Calculated properties

Compound & Symmetry & Method & Remark & Result & expt. \\
\hline
Tl$_{3}$As$_{2}$Br$_{9}$ & Cm & r2SCAN+rVV10 & - & crystal density 5.66 g/cc & - \\
intermetallic In$_{5}$Ga$_{6}$Sn & C2/m & r2SCAN & - & crystal density 6.88 g/cc & - \\
barium telluride (BaTe$_{6}$) & P2$_{1}$/m & r2SCAN+rVV10 & elastically unstable & crystal density 5.89 g/cc & - \\
silver indium zirconium telluride (Ag$_{3}$InZrTe$_{4}$) & P$\bar{4}$3m & r2SCAN+rVV10 & elastically unstable & crystal density 5.66 g/cc & - \\
C$_{13}$H$_{9}$ClCu$_{2}$N$_{4}$ & P$\bar{1}$ & r2SCAN+rVV10 & - & crystal density 2.08 g/cc & - \\
scandium zirconium silicide (Sc$_{3}$Zr$_{2}$Si$_{3}$) & P6$_{3}$/mcm & r2SCAN & - & crystal density 4.24 g/cc & - \\
iron silicide (Fe$_{4}$Si) & I4/m & r2SCAN & elastically unstable & crystal density 7.19 g/cc & - \\
Au2SnGe & R-3m & r2SCAN & - & crystal density 11.5 g/cc & - \\
WNaKO$_{2}$F$_{4}$ & P4/nmm & r2SCAN & - & crystal density 3.98 g/cc & - \\
intermetallic La$_{3}$Cu$_{2}$Sn$_{4}$ & C2/m & r2SCAN & - & crystal density 7.23 g/cc & - \\
KMoO$_{5}$PCl & P4/nmm & r2SCAN+U & elastically unstable & crystal density 3.05 g/cc & - \\
copper vanadium oxide (Cu$_{3}$V$_{4}$O$_{12}$) & Cm & r2SCAN+U & - & crystal density 5.16 g/cc & - \\
Ba2YNbO6 & C2/m & r2SCAN & - & crystal density 6.08 g/cc & Ba2YNbO6 (Fm-3m): density = 6.11 g/cm³ \\
Sr2Rh3PdSb4 & P-4m2 & r2SCAN & - & crystal density 7.98 g/cc & - \\
intermetallic LaNiPdSn$_{2}$ & P4/nmm & r2SCAN & - & crystal density 8.31 g/cc & - \\
intermetallic YAg$_{3}$ & Pm$\bar{3}$n & r2SCAN & elastically unstable & crystal density 8.56 g/cc & - \\
MgFeF5 & C2/c & r2SCAN+U & - & crystal density 3.38 g/cc & - \\
intermetallic Ce$_{3}$RuSn$_{6}$ & Cmcm & r2SCAN & - & crystal density 7.66 g/cc & - \\
europium silver titanium oxide (EuAgTiO$_{4}$) & Pbcm & r2SCAN & - & crystal density 6.87 g/cc & - \\
intermetallic Ba$_{2}$Au$_{4}$InGa$_{3}$ & P$\bar{4}$m2 & r2SCAN & - & crystal density 9.73 g/cc & - \\
CuInCr4S8 & R3m & r2SCAN & - & crystal density 4.12 g/cc & - \\
Zr$_{8}$CN$_{2}$ & C2/m & r2SCAN & - & crystal density 6.45 g/cc & - \\
TeSe & I4/m & r2SCAN+rVV10 & - & crystal density 5.80 g/cc & - \\
YAu4Sn2 & R-3m & r2SCAN & elastically unstable & crystal density 12 g/cc & - \\
intermetallic La$_{2}$AlSn$_{8}$ & P4/mmm & r2SCAN & - & crystal density 6.92 g/cc & - \\
intermetallic Ba$_{2}$Pd$_{4}$SnBi$_{3}$ & P$\bar{4}$m2 & r2SCAN+rVV10 & - & crystal density 9.41 g/cc & - \\
WMnCaSrO$_{6}$ & F$\bar{4}$3m & r2SCAN+U & - & crystal density 5.99 g/cc & - \\
francium lithium ytterbium bromide (Fr$_{2}$LiYbBr$_{6}$) & Fm$\bar{3}$m & r2SCAN+rVV10 & - & crystal density 5.57 g/cc; heat of formation with spin-orbit effects included -1.976 eV atom⁻¹ & - \\
AgP2O6 & Cmcm & r2SCAN & - & crystal density 3.89 g/cc & - \\
BiFeO4 & I41/a & r2SCAN+U & - & crystal density 7.93 g/cc & - \\
Ag3(PF6)F2 & C222 & r2SCAN+rVV10 & - & crystal density 4.69 g/cc & - \\
CaBi2S2F4 & I4/mmm & r2SCAN & - & crystal density 6.71 g/cc & - \\